DFT results

| Crystal | Space group | System | Functional | Remark | Dissolution energy of V at the rate-limiting saddle point (reference: bulk vanadium) [eV] |
|---|---|---|---|---|---|
| hexagonal ZrB<sub>2</sub> | P6/mmm | interstitial vanadium diffusion | r²SCAN | not checked against measurements; may not be converged with the cell's size | 11.06 |